Calculated properties

monoclinic CoSb2 in P21/c by r²SCAN => shear modulus G 72 GPa, E 177 GPa